DFT results

SrAu₂Al in R3̄m
functional: PBEsol
elastic stiffness c13: 37.91 GPa
elastic stiffness c33: 77.46 GPa
elastic stiffness c44: 18.80 GPa
free-carrier plasma energy averaged over all directions: 6.020 eV
in-plane Drude plasma frequency: 7.046 eV
direction-averaged resistivity scaling figure of merit (ρ0λ): 12.44 10⁻¹⁶ Ω m²

Zr₂WGe₂Si₄ in C222
functional: PET-MAD-S 1.6 (machine-learned potential)
compression modulus: 136 GPa

ZrPd₅Ga in P4/mmm
functional: SevenNet-0 (machine-learned potential)
remark: without LO-TO splitting
top zone-centre optical mode: 207 cm^-1

ZrTiB₄ in P6/mmm, (1,1) superlattice
functional: HSE06
theoretical bandgap: 0.00 eV

SrCuH4 in I4/mcm
functional: SevenNet-l3i5 (machine-learned potential)
remark: without LO-TO splitting
top zone-centre optical mode: 1734 cm^-1

KScO₂ in P6₃/mmc
functional: r2SCAN
remark: without LO-TO splitting
top zone-centre optical mode: 614 cm^-1

TaRhRu in P6₃/mmc
functional: PBEsol
V/N: 14.8 Å^3/atom

FeRhF₆ in R3̄
functional: PBEsol
net magnetization: 0.62 μ_B/atom

VInSbF₆ in P3, biaxially strained by +2% in the (0001) plane
functional: SCAN+rVV10
maximum local spin moment: 2.656 μ_B

Mg₂ZrS₂O₂ in Cm
functional: PBEsol
one-third of the trace of the high-frequency dielectric tensor: 5.005
zero-frequency electronic refractive index (directional average): 2.237

Mg2ZnO3 in Immm, at 2 GPa
functional: mBJ
theoretical bandgap: 4.77 eV

InGaSb2 in P-4m2, 3 + 3 superlattice
functional: r2SCAN
remark: doubtful: the gap is so narrow that the bands may be crossed or inverted
theoretical bandgap: 0.09 eV
measured: Ga0.5In0.5Sb (alloy, F-43m): band gap = 0.34 eV